DFT results

PBE+U run on pyr-FeF3 finished: site magnetic moment (max.) = 4.02 μ_B, μ_0M_s = 0.00 T, magnetic energy difference ΔE = E_other − E_FM (lowest-energy other order) = -97 meV per magnetic atom [observed: ordered moment = 3.32 μB (pyrochlore, for Fe, neutron diffraction); FeF3 (R-3c): saturation magnetisation = 0.00402 T (300 K, weak ferromagnetic moment)]
r2SCAN+rVV10 run on Ti3C2O2 (#164) finished: formation energy per atom = -1.9 eV/atom